Simulation summary

At the DFT-r2SCAN level, Y2MnB10 (space group Pbam) shows a resistivity times mean free path along worst axis of 113 ×10⁻¹⁶ Ω m².